{"compound": "Y2Pt2Bi", "space_group": "P4/mbm", "system": "neutral Pt-on-Y antisite, 30-atom cell, from the pure elements", "method": "r2SCAN meta-GGA", "formation enthalpy [eV]": 3.1}
{"compound": "ScNbSi", "space_group": "P4/nmm", "system": "neutral Nb-on-Sc antisite, 24-atom cell, from the pure elements", "method": "PET-MAD-S 1.6 (machine-learned potential)", "formation enthalpy [eV]": 0.5}
{"compound": "Mn₇CdO₁₂", "space_group": "Im3̄, cubic", "system": "neutral Mn-site vacancy (4-fold site), pure-element reservoirs, 40-atom supercell", "method": "N12", "remark": "doubtful: it includes the strain energy of another functional's geometry", "formation enthalpy [eV]": 2.8}
{"compound": "In₂Al₂AsSb₃", "space_group": "P1, triclinic", "system": "neutral As self-interstitial, pure-element reservoirs, 32-atom supercell", "method": "vdW-DF2", "remark": "doubtful: it includes the strain energy of another functional's geometry", "formation enthalpy [eV]": 2.7}
{"compound": "Co3Ga3Ge", "space_group": "R-3m", "system": "neutral Ge vacancy, 28-atom cell, from the pure elements", "method": "r2SCAN meta-GGA", "formation enthalpy [eV]": 1.2}
{"compound": "SrGe2", "space_group": "Pnma", "system": "neutral Ge vacancy (site 2 of 3), 24-atom cell, Ge-rich", "method": "DFT-LDA", "remark": "doubtful: it includes the strain energy of another functional's geometry", "formation enthalpy [eV]": 1.4}
{"compound": "InGa₄AsSb₄", "space_group": "Cm, monoclinic", "system": "neutral Cu interstitial, pure-element reservoirs, 30-atom supercell", "method": "HSE06 hybrid DFT", "remark": "doubtful: it includes the strain energy of another functional's geometry", "formation enthalpy [eV]": 1.7}
{"compound": "ilmenite cadmium metastannate", "system": "neutral Sn on the Cd site, pure-element reservoirs, 40-atom supercell", "method": "r²SCAN+D3(BJ)", "formation enthalpy [eV]": 1.0}
{"compound": "lanthanum copper oxytelluride (LaCuOTe)", "space_group": "P4/nmm, tetragonal", "system": "neutral La-site vacancy, pure-element reservoirs, 32-atom supercell", "method": "HSE06 hybrid DFT", "remark": "doubtful: it includes the strain energy of another functional's geometry", "formation enthalpy [eV]": 8.4}
{"compound": "CdZn2Se2Te", "space_group": "Cm", "system": "neutral Se vacancy (next to 1 Cd and 3 Zn), 36-atom cell, from the pure elements", "method": "MS0", "remark": "doubtful: it includes the strain energy of another functional's geometry", "formation enthalpy [eV]": 3.2}
{"compound": "RbTlBr₃", "space_group": "R3̄, rhombohedral", "system": "neutral Tl-site vacancy (site 1 of 2), pure-element reservoirs, 40-atom supercell", "method": "DFT (PBEsol)", "formation enthalpy [eV]": 1.7}
{"compound": "Ta₃Nb₃Pt₂", "space_group": "R32, rhombohedral", "system": "neutral Pt on the Nb site, pure-element reservoirs, 32-atom supercell", "method": "HSE06 hybrid DFT", "remark": "doubtful: it includes the strain energy of another functional's geometry", "formation enthalpy [eV]": -0.6}
{"compound": "Nb₂WAlC₂", "space_group": "P6₃mc, hexagonal", "system": "neutral C-site vacancy (next to 3 Nb and 3 W), pure-element reservoirs, 48-atom supercell", "method": "optB88-vdW", "remark": "doubtful: it includes the strain energy of another functional's geometry", "formation enthalpy [eV]": 0.5}
{"compound": "Y₃RhPd₂InSn₂", "space_group": "Cm, monoclinic", "system": "neutral Pd self-interstitial, pure-element reservoirs, 27-atom supercell", "method": "r2SCAN meta-GGA", "formation enthalpy [eV]": 1.4}
{"compound": "SnPt₂SSe₅", "space_group": "P3m1, trigonal", "system": "neutral Se-site vacancy (site 3 of 5), pure-element reservoirs, 36-atom supercell", "method": "DFT-LDA", "remark": "doubtful: it includes the strain energy of another functional's geometry", "formation enthalpy [eV]": 1.3}
{"compound": "Hf₅In₃", "space_group": "P6₃/mcm, hexagonal", "system": "neutral Hf-site vacancy (8-fold site), 32-atom host supercell, In-rich regime", "method": "TM", "remark": "doubtful: it includes the strain energy of another functional's geometry", "formation enthalpy [eV]": 2.1}